Compound, Space group, Method, Result
rhombohedral Tl₄SrCl₆, R-3c, HSE, calculated direct gap E_g^dir 4.59 eV
orthorhombic BaTeF₆, Fdd2, HSE, calculated direct gap E_g^dir 7.13 eV; calculated band-gap energy (incl. SOC) 6.89 eV
rhombohedral ordered Hg₀.₂Cd₀.₈S, R3m, HSE, calculated direct gap E_g^dir 1.54 eV
high-temperature Ba₃Y(BO₃)₃, -, HSE, calculated direct gap E_g^dir 6.50 eV; calculated band-gap energy (incl. SOC) 6.45 eV
orthorhombic Ba₃Al₂P₄, Pnma, HSE, calculated direct gap E_g^dir 2.00 eV; calculated band-gap energy (incl. SOC) 2.00 eV
tetragonal Ba₂CuScO₄, P4/mmm, HSE, calculated direct gap E_g^dir 3.54 eV; calculated band-gap energy (incl. SOC) 3.41 eV
tetragonal MgBeSe₂, I-42d, HSE, calculated direct gap E_g^dir 3.62 eV
orthorhombic ordered RbSe₀.₅S₀.₅, Cmcm, HSE, calculated direct gap E_g^dir 2.04 eV; calculated band-gap energy (incl. SOC) 2.03 eV